Calculated properties

[ωB97X-D3(BJ)] the product complex of the gas-phase reaction MoO2Br2 + Si(OCH3)(OSiH3)3 → MoO2(OSi(OSiH3)3)Br + CH3Br, singlet; second reactant: a molecular model of a methoxy group; surface modeled: silica: C-Br internuclear distance for the bond formed in going from reactants to products = 1.93 Å, Mayer bond index of the C-Br bond that the reaction creates = 0.98
[ωB97X-D3(BJ)] gaseous CBrI⁺, doublet, cation of: bromoiodomethylene: internuclear separation R(C–Br) = 1.737 Å, internuclear separation R(C–I) = 1.933 Å, Br–C–I angle = 139 °
[ωB97X-D3(BJ)] gaseous CBrI2⁺, singlet, cation of: bromodiiodomethyl radical: internuclear separation R(C–Br) = 1.805 Å, distance from the carbon centre to a ligand iodine atom = 2.000 Å, Br–C–I angle = 120 °, I–C–I angle = 121 °